Calculated properties

## gaseous BCl2(NH2), name: aminodichloroborane
ωB97M-V//ωB97X-D3(BJ) results
remark: the ion is at best metastable
B(2p) character of the attached electron's orbital at the anion's equilibrium geometry: 34 %
B(2s) character of the attached electron's orbital at the anion's equilibrium geometry: 19 %
Cl(3p) character of the attached electron's orbital at the anion's equilibrium geometry: 14 %
N(2p) character of the attached electron's orbital at the anion's equilibrium geometry: 11 %
weight of the relaxed anion's excess-electron orbital outside the span of the occupied free-atom shells: 21 %
r_rms (added-electron orbital, anion at its optimized geometry): 2.2 Å

## gas-phase dissociative electron attachment e⁻ + IrCp(cod) → IrCp⁻ + cod, cod: 1,5-cyclooctadiene
r2SCAN-D4//ωB97X-D3(BJ) results
remark: not checked against measurements
thermochemical threshold at 0 K: 4.07 eV